Q: What does r²SCAN+rVV10 give for HgNa3Rb (P2_1/m, no. 11)?
A: The formation energy per atom is -0.10 eV/atom.